Calculated properties

Compound & Symmetry & Case & Theory & Remark & Ionization potential [eV] & experiment \\
\hline
rhombohedral Bi2Te3 & R-3m & sheet, 2 layers & LDA & - & 5.35 & Bi2Te3 (R-3m): ionisation energy 5.3 eV (photoemission threshold) \\
monoclinic manganese gallium oxide & C2/m & (010) surface plane, 4.5 Å film & HISS & not the ground state & 5.97 & - \\
orthorhombic strontium platinum hydride Sr2PtH6 & Cmce & (110) surface plane, 10.2 Å film & HSE06 & - & 4.46 & - \\
Ca2AsI & R-3m & (11-20) surface, 4.3 Å film & HSE06 & - & 4.39 & - \\
cubic sodium palladium hydride Na2PdH6 & Fm-3m & (111) surface plane, 16.7 Å film & PBEsol & - & 5.63 & - \\
mercury zinc sulfide HgZnS2 & - & (110) film, about 8 Å thick (on the ordered crystal's own axes), with Te for the outermost S & LDA & - & 5.41 & - \\
hexagonal FrPbCO3F & P-6m2 & (11-20) surface plane, 8.1 Å film & r2SCAN & - & 5.71 & - \\
trigonal Pb4Cd2Se5Te & P-3m1 & (10-10) surface plane, 11.0 Å film & LAK & - & 5.30 & - \\
rhombohedral magnesium hafnium nitride MgHfN2 & R-3m & (10-10) surface plane, 3.7 Å film & GAM & - & 3.69 & - \\
monoclinic La2NSeF & C2/m & (110) surface plane, 7.6 Å film & PBEsol & doubtful: the cells may differ in a second way, such as a distortion that only some of them made, so their differences needn't come from the stated change & 3.50 & - \\
Li2BaCaP2 & P-3m1 & (11-20) surface, 6.6 Å film & HSE06 & - & 3.70 & - \\
monoclinic barium zirconium tungsten nitride BaZrWN4 & P21/m & (100) surface plane, 10.9 Å film & r2SCAN & - & 4.86 & - \\
monoclinic calcium manganese phosphide Ca5MnP4 & Cm & (010) surface plane, 6.1 Å film & r²SCAN+rVV10 & not the ground state & 3.42 & - \\
trigonal Ba2SH2 & P-3m1 & (10-11) surface plane, 10.2 Å film & LDA & - & 3.39 & - \\
rhombohedral lithium chromium selenide LiCrSe2 & R-3m & (11-20) surface plane, 7.3 Å film & HISS & - & 5.76 & - \\
Mg2Cd2HgTe5 & Imm2 & (100) surface, 9.2 Å film & PBEsol & - & 5.46 & - \\